A Ga atom (neighbours O at 1.91, 1.91, 1.96 and 2.01 Å; H at 1.57 Å; nearest metal Ga at 2.77 Å; 1.57 Å from the defect) at an O vacancy with one H 2.1 Å away (charge -1; as H on metal; the missing O was bonded to 3 Ga; the metals nearest to the vacant site are Ga at 1.4 Å, Ga at 1.6 Å, Ga at 2.2 Å, Ga at 3.2 Å and Ga at 3.6 Å) in Ga2O3 with an amorphous structure was studied in r²SCAN (remark: not checked against measurements; a learned potential made the glass; metals trap two of the electrons; without the cell's charged background, about 0.2 eV higher per unit of positive charge; with the core hole its sign may differ), where its initial-state Ga 1s core-level binding energy shift relative to the Ga average in the defect-free film equals -0.18 eV and its ΔEB(Ga 1s, initial state) with respect to the same site in the defect-free cell equals -0.26 eV.
the gas-phase dissociative electron attachment e⁻ + CoCp(PMe3) → Co(PMe3)⁻ (as loosely held pieces) + Cp was studied in PBE0-D3(BJ)//ωB97X-D3(BJ) (remark: not checked against measurements), where its thermochemical reaction threshold ΔE(0 K) equals 3.69 eV.